gaseous CrBr3, name: chromium tribromide; ωB97M-V//ωB97X-D3(BJ); Cr 3d share of the extra electron's orbital in the relaxed anion: 54 %; Br 4p share of the extra electron's orbital in the relaxed anion: 42 %; root-mean-square radius of the extra electron's orbital in the relaxed anion: 1.8 Å
gaseous CrO2Br2, name: dibromodioxochromium; ωB97M-V//ωB97X-D3(BJ); Cr 3d share of the extra electron's orbital in the relaxed anion: 60 %; Br 4p share of the extra electron's orbital in the relaxed anion: 19 %; O 2p share of the extra electron's orbital in the relaxed anion: 17 %; share of the extra electron's orbital in the relaxed anion that lies outside the free atoms' occupied shells: 5 %; root-mean-square radius of the extra electron's orbital in the relaxed anion: 1.5 Å
gaseous CrO2H2, name: dihydridodioxochromium; ωB97M-V//ωB97X-D3(BJ); Cr 3d share of the extra electron's orbital in the relaxed anion: 78 %; O 2p share of the extra electron's orbital in the relaxed anion: 16 %; share of the extra electron's orbital in the relaxed anion that lies outside the free atoms' occupied shells: 4 %; root-mean-square radius of the extra electron's orbital in the relaxed anion: 1.1 Å
gaseous CrOCl2, name: dichlorooxochromium; ωB97M-V//ωB97X-D3(BJ); Cr 3d share of the extra electron's orbital in the relaxed anion: 47 %; O 2p share of the extra electron's orbital in the relaxed anion: 42 %; Cl 3p share of the extra electron's orbital in the relaxed anion: 4 %; share of the extra electron's orbital in the relaxed anion that lies outside the free atoms' occupied shells: 6 %; root-mean-square radius of the extra electron's orbital in the relaxed anion: 1.3 Å
gaseous Cr(acac)3, name: tris(acetylacetonato)chromium; ωB97M-V//ωB97X-D3(BJ) (remark: a ground state's spin is unsure); Cr 3d share of the extra electron's orbital in the relaxed anion: 72 %; O 2p share of the extra electron's orbital in the relaxed anion: 16 %; C 2p share of the extra electron's orbital in the relaxed anion: 4 %; root-mean-square radius of the extra electron's orbital in the relaxed anion: 1.5 Å